Task: estimate the GGA-PBEsol result for SiSn (Imm2).
Answer: mean atomic volume 26.8 A^3/atom

Experiment gives SnTe (Fm-3m) a bulk modulus of 44.7 GPa (cubic, single crystal, 150 K, from single-crystal elastic constants).
Task: estimate the TPSS result for rock-salt tin telluride.
Answer: bulk modulus K 42 GPa